Calculated properties

Compound; Space group; Functional; V/N [Å³ per atom]
Ra3Sr2CaSe3Te3; Cm; PBEsol; 36.3